Y₂Pt₃Si (space group No. 166) / r2SCAN+SOC / mean density of states in a window of roughly ±0.2 eV centred on EF 0.364 states/eV per atom